First-principles data

Formula, Space group, System, Method, Remark, Result
Sr2Bi3, C2/m, "Ge substituting for Bi (9-fold site), 1 in 15", DFT (PBEsol), -, electronic DOS in a window of about ±0.4 eV centered on the Fermi energy 0.405 states/eV per atom
NbFe2Te3, No. 11, "sheet, 1-layer slab", DFT (LDA), doubtful: it includes the strain energy of another functional's geometry, ΔEf -0.07 eV atom⁻¹
MgCdZn6O8, No. 156, "neutral vacant Zn site (Va_Zn) (site 2 of 2), periodic cell with 32 atoms", DFT (r2SCAN), -, average outward breathing displacement of the defect's nearest neighbours 0.163 Å; maximum host-atom displacement Δr_max 0.310 Å
Ir5GaAl4, No. 123, "neutral vacant Al site (Va_Al) (site 2 of 2), periodic cell with 40 atoms", DFT (LDA), -, electronic DOS in a window of about ±0.4 eV centered on the Fermi energy 0.174 states/eV per atom